Computed values

Calculations on a freestanding (101)-oriented ZrO2 thin film 8 cation layers thick, cut from the ferroelectric orthorhombic Pca2_1 phase (polar axis ∥ c, surface O-to-F exchange (2 F per O) at a coverage of 3 exchanged O per 37 Å² on each face) with r2SCAN+rVV10 (remark: not checked against measurements; it may have no barrier to the lower form; only metastable) yield a mean Bader charge of the cations in cation layer 7 from the face the polarization points toward of 2.72 e and a mean Bader charge of the cations in cation layer 8 from the face the polarization points toward of 2.75 e.
Calculations on a free-standing (101) film of 8 cation layers cut from polar orthorhombic (Pca21) Hf0.5Zr0.5O2 (polar axis c, Hf and Zr in alternate planes, with 1 × (O replaced by 2 F) on each face per 37 Å² cell) with r2SCAN+rVV10 (remark: not checked against measurements; it may have no barrier to the lower form; only metastable) yield a mean Bader charge of the cations in cation layer 7 from the face the polarization points toward of 2.66 e and a mean Bader charge of the cations in cation layer 8 from the face the polarization points toward of 2.68 e.
Calculations on a freestanding (101)-oriented HfO2 thin film 8 cation layers thick, cut from the ferroelectric orthorhombic Pca2_1 phase (P along [001], double-sided H2O adsorption (3 per face) with 1 H⁺ removed at P+ and re-adsorbed at P−, all per 36 Å² cell) with r2SCAN+rVV10 (remark: not checked against measurements) yield a mean Bader charge of the cations in cation layer 7 from the face the polarization points toward of 2.67 e and a mean Bader charge of the cations in cation layer 8 from the face the polarization points toward of 2.66 e.